Simulation summary

bare (110) face of tungsten, reaction MoCl5 → MoCl5* (between the inhibitors) at a full inhibitor layer of C6H6 (bound by C6H6 → C6H5* + ½ H2; 2.7 per nm²), 1.48 nm² cell, gas at 10 Pa by transition-state theory on r2SCAN+rVV10 (remark: not checked against measurements; each molecule is taken to wait as the bound ion; from a constrained structure, not a true saddle; the adsorbed precursor is ionized, so this holds only at about one per cell; the inhibitors move aside, over an unknown barrier; the top may be a constrained point on the way into the layer; the top may be too high; with estimated vibrations) → log10 of the frequency factor for reaction of the adsorbed molecule in s⁻¹ at 400 °C 11.8, log10 of the first-order rate constant for reaction of the adsorbed species, in s⁻¹, at 400 °C 4.6